Computed values

formula & symmetry & functional & result \\
\hline
LiAgF6 & R-3 & HSE06 & calculated smallest direct gap 3.42 eV; bandgap calculated with spin–orbit coupling (SOC) 3.41 eV \\
ZrNiAl4 & Cmcm & r2SCAN & Fermi-level DOS projected onto Zr 4d orbitals (per eV per Zr atom) 0.79; Fermi-level DOS projected onto Ni 3d orbitals (per eV per Ni atom) 0.25; Fermi-level DOS projected onto Al 3p orbitals (per eV per Al atom) 0.13 \\
Zr3BBi & Cmcm & r2SCAN & density of states at the Fermi level 0.49 per eV per atom \\
CsPbBrCl2 & P4/mbm & r2SCAN+rVV10 shifted to the HSE06 gap & refractive index at 589 nm (E ⊥ c) 1.99; refractive index at 589 nm for light polarized along c 2.25 \\
C22H26Cd2N8O18 & P-1 & r2SCAN+rVV10 & ΔHf -0.50 eV atom⁻¹ \\
La3Cu4Ga2 & C2/m & r2SCAN & ⟨V_Bader⟩(La) 24.4 Å^3; ⟨V_Bader⟩(Cu) 18.0 Å^3; ⟨V_Bader⟩(Ga) 21.4 Å^3 \\
Li15MgCd4 & P4/mmm & r2SCAN & volume per atom 18.9 Å³ per atom \\
TlAtBr4 & C2/c & r2SCAN+rVV10 & At–Br nearest-neighbor distance 2.77 Å; Tl–Br nearest-neighbor distance 2.77 Å \\
PaBrCl3 & C2/m & r2SCAN+rVV10 & absolute local spin moment on Pa including SOC 0.85 μ_B \\
C18H26CuN4O8S2 & P-1 & r2SCAN+rVV10 & effective density of states in the valence band at 300 K 1.1e+20 per cm³; separation of the two highest valence bands in the VBM spin channel 0.60 eV; absolute VBM↑–VBM↓ separation 0.24 eV \\
Pt2AgSn & P4/mmm & r2SCAN & ρλ along the worst axis 16.5 ×10⁻¹⁶ Ω m² \\
CuAuS & Cmcm & r2SCAN & formation energy relative to the convex hull 40 meV/atom; E_coh 3.58 eV atom⁻¹; ρ 7.86 g/cm³; SOC-corrected formation energy -0.147 eV atom⁻¹ \\
TiIrSi & P-62m & r2SCAN & ρλ along the worst axis 28.7 ×10⁻¹⁶ Ω m² \\
La2YP3 & I4/mmm & r2SCAN+rVV10 & R(450 nm) 33 %; R(550 nm) 32 %; R(633 nm) 34 %; R(650 nm) 34 % \\
Cu2MnGaS4 & I-42m & r2SCAN & ħω_p 2.38 eV; root-mean-square Fermi velocity 3.07 ×10⁵ m/s; electrical resistivity times electron MFP 30.2 ×10⁻¹⁶ Ω m²; minimum plasma frequency 2.20 eV; largest intraband plasma frequency 2.46 eV; electrical resistivity times electron mean free path (ρ·λ) for transport along the best axis 27.6 ×10⁻¹⁶ Ω m² \\
MgRh2Ge2 & P21/m & HSE06 & calculated bandgap energy 0.00 eV \\